r2SCAN meta-GGA gives Mg1 Pd4 Si3 Sr2 (P-4m2) an average Bader charge of Sr of 1.39 e, an average Bader charge of Mg of 1.51 e, an average Bader charge of Pd of -1.10 e and an average Bader charge of Si of 0.04 e. r2SCAN meta-GGA predicts that GaAl8 (I4/mmm) has an average Bader charge of Ga of -0.85 e and an average Bader charge of Al of 0.11 e. r2SCAN+rVV10 gives LuScO2I2 (C2/m) an average Bader charge of Lu of 2.11 e, an average Bader charge of Sc of 2.03 e, an average Bader charge of O of -1.39 e and an average Bader charge of I of -0.67 e. r2SCAN+rVV10 gives C4H6ClLiN2 (Pca2_1) an average Bader charge of Li of 0.90 e, an average Bader charge of C of 0.51 e, an average Bader charge of N of -1.41 e, an average Bader charge of H of 0.12 e and an average Bader charge of Cl of -0.84 e. r2SCAN+rVV10 gives Cs2RbInCl6 (Pmmn) an average Bader charge of Cs of 0.89 e, an average Bader charge of Rb of 0.85 e, an average Bader charge of In of 1.76 e and an average Bader charge of Cl of -0.73 e. r2SCAN meta-GGA predicts that Cu1 Sn1 (Cmcm) has an average Bader charge of Cu of -0.25 e and an average Bader charge of Sn of 0.25 e. r2SCAN meta-GGA gives Ca3Ag3Zn (C2/m) an average Bader charge of Ca of 1.36 e, an average Bader charge of Ag of -1.23 e and an average Bader charge of Zn of -0.38 e. r2SCAN+rVV10 gives I5 K2 Pr1 (Pnma) an average Bader charge of K of 0.84 e, an average Bader charge of Pr of 1.92 e and an average Bader charge of I of -0.72 e. r2SCAN+rVV10 predicts that K2 Sn1 Te4 U1 (P2/m) has an average Bader charge of K of 0.79 e, an average Bader charge of U of 1.78 e, an average Bader charge of Sn of 0.77 e and an average Bader charge of Te of -1.04 e. r2SCAN meta-GGA predicts that Mg1 Pd14 V1 (P4/mmm) has an average Bader charge of Mg of 1.62 e, an average Bader charge of V of 1.31 e and an average Bader charge of Pd of -0.21 e. r2SCAN+rVV10 predicts that C16H16CuN2O10 (P-1) has an average Bader charge of N of 0.30 e, an average Bader charge of H of 0.15 e, an average Bader charge of Cu of 1.30 e, an average Bader charge of C of 0.31 e and an average Bader charge of O of -0.92 e. r2SCAN meta-GGA gives Ag1 P1 Pd4 (C2/c) an average Bader charge of Pd of -0.10 e, an average Bader charge of Ag of 0.10 e and an average Bader charge of P of 0.30 e.